- polar orthorhombic HfO2 (space group 29) with cation-site Sr at 3.12% and compensating O vacancies on 1.56% of the O sublattice, epitaxial constraint: polar phase (001), biaxial strain +2%, orientation of lowest energy for this phase, 1 SQS, Hf31SrO63: r2SCAN+rVV10 mean Bader charge of Sr 1.59 e, mean Bader charge of Hf 2.73 e, mean Bader charge of O -1.37 e
- polar orthorhombic (Pca21) Hf0.5Zr0.5O2 with Sr on 3.12% of the cation sites and compensating vacancies on 1.56% of the O sites, clamped to the polar phase's (001) plane at +2% biaxial strain, in its own lowest orientation, one quasi-random Zr16Hf15SrO63 cell: r2SCAN+rVV10 mean Bader charge of Sr 1.60 e, mean Bader charge of Hf 2.73 e, mean Bader charge of Zr 2.69 e, mean Bader charge of O -1.36 e
- Sr-doped t-ZrO2 (P42/nmc) with 3.12% cation substitution, 1.56% charge-compensating and 3.12% uncompensated O vacancies per O site, σ = 0, single SQS configuration, Zr31SrO61: r2SCAN+rVV10 mean Bader charge of Sr 1.59 e, mean Bader charge of Zr 2.62 e, mean Bader charge of O -1.36 e
- polar orthorhombic (Pca2_1) Hf0.5Zr0.5O2, Sr on 3.12% of cation sites, compensating O vacancies on 1.56% of O sites, uncompensated O vacancies on 1.56% of O sites, σ = 0, single SQS configuration, Zr16Hf15SrO62: r2SCAN+rVV10 mean Bader charge of Sr 1.59 e, mean Bader charge of Hf 2.73 e, mean Bader charge of Zr 2.61 e, mean Bader charge of O -1.36 e